Calculated properties

| compound | space group | system | expt. | theory | phonon contribution to the basal-plane electrical resistivity at 300 K [μΩ·cm] | c-axis electron-phonon resistivity at 300 K [μΩ·cm] | λep | mean free path of electrons at 300 K [nm] |
|---|---|---|---|---|---|---|---|---|
| La2AuAl7 | P4mm | - | - | DFT-r2SCAN | 34.42 | 62.38 | 0.236 | 10.48 |
| fcc Ca | - | +3% uniaxial strain along [111], other dimensions held | unstrained Ca (Fm-3m): resistivity = 3.36 μΩ cm (electrical conductivity), resistivity = 3.36 μΩ cm (293 K) | DFT-PBEsol | 9.682 | 9.246 | 0.152 | 15.48 |
| Ti2RhC | P63/mmc, No. 194 | on the lattice of V2RhC | - | DFT-r2SCAN | 8.764 | 20.29 | 0.220 | 12.99 |
| ScTaB4 | P6/mmm, No. 191 | - | - | DFT-PBEsol | 6.474 | 11.45 | 0.176 | 27.30 |
| Zr3NbAl2C2 | P3m1, No. 156 | - | - | DFT-r2SCAN | 32.41 | 58.98 | 0.375 | 6.243 |
| LaRhNiGa2 | I-4m2, No. 119 | on the lattice of SrRhNiGa2 | - | DFT-r2SCAN | 68.01 | 24.69 | 0.686 | 3.734 |
| ZrTiGe | P-62m, No. 189 | - | - | DFT-r2SCAN | 85.12 | 18.85 | 0.204 | 6.576 |
| Ag2LaInSi | I4mm | - | - | DFT-r2SCAN | 22.29 | 15.73 | 0.358 | 9.626 |